DFT results

formula	symmetry	method	result
Mg3Ag2Zn2P4	#164	DFT-r2SCAN	reflectance (λ = 450 nm) 46 %; reflectance (λ = 550 nm) 42 %; reflectance (λ = 633 nm) 39 %; reflectance (λ = 650 nm) 39 %
Mg5NiAu4	#123	DFT-r2SCAN	DOS(EF) 0.30 per eV per atom
ScNi8P2	#12	DFT-r2SCAN	Drude plasma frequency 3.27 eV; vF,rms 2.74 ×10⁵ m/s; resistivity–mean free path product (ρλ) 13.6 ×10⁻¹⁶ Ω m²; min. plasma freq. 2.88 eV; maximum plasma frequency 3.68 eV; product of bulk resistivity and mean free path (ρ0λ) along the optimal axis 11.2 ×10⁻¹⁶ Ω m²
Sc6RuBi2	P-62m	DFT-r2SCAN	electric field gradient Vzz at Ru 8.69 ×10²¹ V/m²; EFG asymmetry (Ru) 0.09; magnitude of e²qQ/h at the Ru site 96.7 MHz; highest Ru NQR frequency 29.0 MHz; electric field gradient Vzz at Bi -1.53 ×10²¹ V/m²; EFG asymmetry (Bi) 0.35
Ti3ReRh2	#123	DFT-r2SCAN	DOS at the Fermi level (SOC included) 0.59 per eV per atom
calcium metavanadate	#162	DFT-r2SCAN	elastic stiffness C11 260 GPa; elastic stiffness C12 142 GPa; elastic stiffness C13 66.6 GPa; elastic stiffness C33 132 GPa; elastic stiffness C44 44.0 GPa; elastic stiffness C15 27.3 GPa
BaPtP2O7	#62	DFT-r2SCAN	formation energy per atom -2.33 eV atom⁻¹
PaVSiO6	#149	DFT-r2SCAN	average spin moment per V atom including induced moments 2 μ_B